Nb3WO8 (C222) | DFT (LDA) (remark: doubtful: the cell and its end members may not have kept one structure) | mixing enthalpy with respect to I41/amd NbO2 and I41/amd WO2: -14.87 meV atom⁻¹